formula, symmetry, case, functional, remark, result
rhombohedral Sn3SiO8, "R-3, #148", under biaxial strain of +0.5% in the (0001) plane, rigid-ion Morse (force field), -, E(ε) − E(0) 0.903 meV atom⁻¹; average in-plane stress (tensile positive) 2.787 GPa
hexagonal LuLaRu6Si4, "P6/mmm, #191", "(0001) biaxial strain, ε_∥ = -3%, ε_⊥ = 0", r2SCAN, doubtful, E(ε) − E(0) 41.55 meV atom⁻¹
tetragonal Tl2InGaSe4, "I-42m, #121", "uniaxial strain ∥ [001]: +4.5%, transverse dimensions constant", PBE, -, E(ε) − E(0) 12.30 meV atom⁻¹; stress along the uniaxial loading direction (positive for tension) 3.039 GPa
B1 aluminum nitride, -, under biaxial strain of +2% in the (111) plane, PBEsol, -, E(ε) − E(0) 14.09 meV atom⁻¹; average in-plane stress (tensile positive) 13.31 GPa
trigonal AlBN2, "P3m1, #156", under biaxial strain of -2.4% in the (0001) plane, LAK, -, E(ε) − E(0) 18.58 meV atom⁻¹; average in-plane stress (tensile positive) -15.49 GPa
monoclinic TaNbN2, "C2/m, #12", uniaxial strain ∥ [100]: -2.4%, CHGNet 0.3.0 (machine-learned potential), -, E(ε) − E(0) 1.291 meV atom⁻¹; stress along the uniaxial loading direction (positive for tension) -1.570 GPa
PbSiC2, R3m, -3% biaxial strain in the (0001) plane, CHGNet 0.3.0+D3(BJ) (machine-learned potential), -, E(ε) − E(0) 19.65 meV atom⁻¹; average in-plane stress (tensile positive) -7.932 GPa
tetragonal perovskite barium titanate, -, under biaxial strain of +1.5% in the (001) plane, rigid-ion Morse (force field), doubtful, E(ε) − E(0) 3.516 meV atom⁻¹; average in-plane stress (tensile positive) 2.917 GPa
monoclinic Ge11Si, "Cm, #8", under biaxial strain of +1% in the (010) plane, GFN1-xTB (tight binding), -, E(ε) − E(0) 1.930 meV atom⁻¹; average in-plane stress (tensile positive) 1.259 GPa
4H-SiC, P63mc, +2% uniaxial strain along [0001], EDIP (force field), -, E(ε) − E(0) 5.197 meV atom⁻¹; stress along the uniaxial loading direction (positive for tension) 8.057 GPa
Na2Mg2CS, P4mm, +0.75% biaxial strain in the (001) plane, SevenNet-l3i5 (machine-learned potential), -, E(ε) − E(0) 0.477 meV atom⁻¹; average in-plane stress (tensile positive) 0.546 GPa
orthorhombic Ti2VMn2Zn3, "Amm2, #38", under biaxial strain of +1% in the (001) plane, MACE-MPA-0 (machine-learned potential), -, E(ε) − E(0) 0.664 meV atom⁻¹; average in-plane stress (tensile positive) 0.752 GPa
orthorhombic PdNi3, "Cmmm, #65", uniaxial strain ∥ [001]: +1%, MEAM (force field), -, E(ε) − E(0) 0.751 meV atom⁻¹; stress along the uniaxial loading direction (positive for tension) 1.939 GPa
tetragonal La2NiZnSb4, "P-4m2, #115", under biaxial strain of -2.4% in the (110) plane, PBEsol, doubtful, E(ε) − E(0) 12.52 meV atom⁻¹
monoclinic Ga3AlN4, "Pm, #6", "(001) biaxial strain, ε_∥ = -2.25%, ε_⊥ = 0", PET-OMAD-S (machine-learned potential), -, E(ε) − E(0) 16.46 meV atom⁻¹; average in-plane stress (tensile positive) -10.99 GPa
monoclinic Ga7AlAs8, "Cm, #8", under biaxial strain of -2% in the (100) plane, PBE, doubtful, E(ε) − E(0) 9.283 meV atom⁻¹
Zn2SSe, R3m, "+2.25% uniaxial strain along [1-100], other dimensions held", PET-OMAD-S+D3(BJ) (machine-learned potential), -, E(ε) − E(0) 3.961 meV atom⁻¹; stress along the uniaxial loading direction (positive for tension) 2.736 GPa
orthorhombic W2GeSi3, "Amm2, #38", "uniaxial strain ∥ [100]: +2%, transverse dimensions constant", PBE, -, E(ε) − E(0) 7.290 meV atom⁻¹; stress along the uniaxial loading direction (positive for tension) 8.170 GPa
Sc3In2Ga3, P-6m2, +2% uniaxial strain along [0001], CHGNet 0.3.0 (machine-learned potential), -, E(ε) − E(0) 1.656 meV atom⁻¹; stress along the uniaxial loading direction (positive for tension) 1.320 GPa
Co2Ni2GeSi3, Pm, -3% biaxial strain in the (100) plane, MACE-MPA-0 (machine-learned potential), -, E(ε) − E(0) 18.43 meV atom⁻¹; average in-plane stress (tensile positive) -8.220 GPa
rhombohedral MnTiO3 (manganese titanate), "R3c, #161", under biaxial strain of -0.75% in the (0001) plane, MACE-MPA-0 (machine-learned potential), -, E(ε) − E(0) 1.342 meV atom⁻¹; average in-plane stress (tensile positive) -2.497 GPa
tetragonal Hf2SnSiO8, "I-4m2, #119", "(001) biaxial strain, ε_∥ = +3%, ε_⊥ = 0", PBEsol, -, E(ε) − E(0) 27.06 meV atom⁻¹; average in-plane stress (tensile positive) 11.17 GPa
ScInN2, P-6m2, +2.4% uniaxial strain along [0001], PBE, -, E(ε) − E(0) 3.709 meV atom⁻¹; stress along the uniaxial loading direction (positive for tension) 3.469 GPa
orthorhombic PbSnSSe, "Amm2, #38", uniaxial strain ∥ [100]: -2%, rev-vdW-DF2, -, E(ε) − E(0) 1.850 meV atom⁻¹; stress along the uniaxial loading direction (positive for tension) -1.099 GPa